Calculated properties

amorphous InGaZnO4, Ga atom (bonded to 5 O; 3.94 Å from the defect) at an O vacancy holding one H (charge +1; as H on metal; the missing O was bonded to 2 In and 1 Ga; nearest metals Ga at 1.9 Å, In at 2.1 Å, In at 2.7 Å, In at 3.5 Å and In at 3.6 Å) by HSE06 on r2SCAN geometries (remark: such values missed their lab check; a learned potential made the glass) → nuclear quadrupole coupling constant C_Q of ⁷¹Ga -13.9 MHz
amorphous Ga-Zn oxide (Ga:Zn = 2:1), Ga atom (bonded to 4 O; 2.90 Å from the defect) at an O vacancy (charge +2; the missing O was bonded to 1 Ga and 2 Zn; nearest metals Ga at 1.9 Å, Zn at 2.9 Å, Ga at 2.9 Å, Zn at 3.0 Å and Zn at 3.1 Å) by LAK on r2SCAN geometries (remark: such values missed their lab check; a learned potential made the glass) → nuclear quadrupole coupling constant C_Q of ⁷¹Ga -18.3 MHz
amorphous-phase Ga₂O₃, Ga atom (bonded to 4 O; 3.76 Å from the defect) at an O vacancy holding one H (charge +1; as H on metal; the missing O was bonded to 3 Ga; nearest metals Ga at 1.7 Å, Ga at 1.8 Å, Ga at 2.4 Å, Ga at 3.0 Å and Ga at 3.1 Å) by LAK on r2SCAN geometries (remark: such values missed their lab check; a learned potential made the glass; includes a lasting rearrangement of the glass) → nuclear quadrupole coupling constant C_Q of ⁷¹Ga 18.4 MHz
amorphous In-Ga-Zn oxide (In:Ga:Zn = 1:3:2), Ga atom (bonded to 5 O at 1.90 to 2.05 Å), defect-free, quenched sample 1 by r2SCAN with semicore states (remark: such values missed their lab check; a learned potential made the glass) → nuclear quadrupole coupling constant C_Q of ⁷¹Ga 20.5 MHz
indium gallium oxide (amorphous, 1 In per 1 Ga), Ga atom (with a share of the trapped electrons; neighbours O at 1.86, 1.88 and 1.97 Å; nearest metal Ga at 2.58 Å; 1.53 Å from the defect) at an O vacancy (charge 0; the missing O was bonded to 1 In and 2 Ga; nearest metals Ga at 1.5 Å, Ga at 1.6 Å, In at 2.3 Å, In at 3.5 Å and Ga at 3.6 Å) by LAK on r2SCAN geometries (remark: such values missed their lab check; a learned potential made the glass; includes a lasting rearrangement of the glass) → nuclear quadrupole coupling constant C_Q of ⁷¹Ga 24.6 MHz, electric field gradient asymmetry parameter 0.46
amorphous In-Ga-Zn oxide (In:Ga:Zn = 2:1:2), Ga atom (bonded to 5 O at 1.84 to 2.28 Å), defect-free, quenched sample 4 by r2SCAN with semicore states (remark: such values missed their lab check; a learned potential made the glass) → nuclear quadrupole coupling constant C_Q of ⁷¹Ga -23.7 MHz
amorphous In-Ga-Zn oxide (In:Ga:Zn = 2:2:1), Ga atom (bonded to 4 O; 3.23 Å from the defect) at interstitial H (charge +1; as a hydroxyl; nearest metals Ga at 2.3 Å, Zn at 2.6 Å, Ga at 2.9 Å, In at 3.1 Å and Ga at 3.2 Å) by r2SCAN (remark: such values missed their lab check; a learned potential made the glass; includes a lasting rearrangement of the glass) → nuclear quadrupole coupling constant C_Q of ⁷¹Ga 22.4 MHz, electric field gradient asymmetry parameter 0.84
amorphous InGaZnO_x (In/Ga/Zn molar ratio 1/2/1), Ga atom (bonded to 4 O; 2.96 Å from the defect) at interstitial H (charge +1; as a hydroxyl; nearest metals Ga at 2.5 Å, In at 2.7 Å, Zn at 2.7 Å, In at 2.9 Å and Ga at 2.9 Å) by r2SCAN (remark: such values missed their lab check; a learned potential made the glass; the sign means little, as η is near 1) → nuclear quadrupole coupling constant C_Q of ⁷¹Ga 16.9 MHz, electric field gradient asymmetry parameter 0.99